First-principles data

Within SevenNet-l3i5 (machine-learned potential), the (11-20) surface of Mn2SbBi (P-6m2) (8.4 Å thick) is found to have a surface formation energy of 0.80 J m-2.

Within r2SCAN meta-GGA, the (11-20) surface of HgMgSeTe (R3m) (8.9 Å thick) is found to have a surface formation energy of 0.26 J m-2.

Within DFT (PBEsol), the (100) surface of NiCoSi (Pnma) (7.4 Å thick) is found to have a surface formation energy of 2.57 J m-2.

Within MACE-MPA-0 (machine-learned potential), the (11-20) surface of ZnMgSe2 (P3m1) (6.2 Å thick) is found to have a surface formation energy of 0.37 J m-2.

The (0001) surface of C40 VSi2 (P6422) (10.6 Å film) was studied in DFT-LDA (remark: doubtful: it includes the strain energy of another functional's geometry), where its surface formation energy equals 2.53 J m-2.

The (100) surface of AlLaO3 (I4/mcm) (5.4 Å thick) was studied in PET-OMAD-S (machine-learned potential), where its surface formation energy equals 0.87 J m-2.

Within PET-OMat-S (machine-learned potential), the (110) surface of In4Au (Ccce) (5.6 Å thick) is found to have a surface formation energy of 0.35 J m-2.

Within SevenNet-l3i5 (machine-learned potential), the (001) surface of Zr2Au (I4/mmm) (22.8 Å thick) is found to have a surface formation energy of 1.67 J m-2.